Computed values

free-standing (001) slab of tetragonal (P42/nmc) Hf0.5Zr0.5O2 with 6 cation layers, 1 O replaced (2 Cl for each) per 26 Å² surface cell per side, layer-by-layer Hf/Zr ordering, indices of the 3.6 × 3.6 × 5.2 Å bulk cell
functional: one-shot HSE06 on r2SCAN+rVV10 orbitals and geometries
remark: not checked against measurements; it may have no barrier to the lower form; only metastable; the k-mesh can miss a band edge
depth of the bulk conduction band minimum below the mean vacuum level of the two faces: 3.96 eV

free-standing TiO2 in the rutile structure (P42/mnm, (110) slab, thickness = 4 cation layers), 1 × (one O → 2 Cl) per face, 2×1 cell, 38 Å²
functional: HSE06 on r2SCAN+rVV10 geometries
remark: not checked against measurements; the k-mesh can miss a band edge
depth of the bulk conduction band minimum below the mean vacuum level of the two faces: 5.49 eV

a free-standing (101) film of 2 cation layers cut from rutile (P42/mnm) SnO2, bare
functional: HSE06 on r2SCAN+rVV10 geometries
remark: not checked against measurements; the k-mesh can miss a band edge
depth of the bulk conduction band minimum below the mean vacuum level of the two faces: 5.91 eV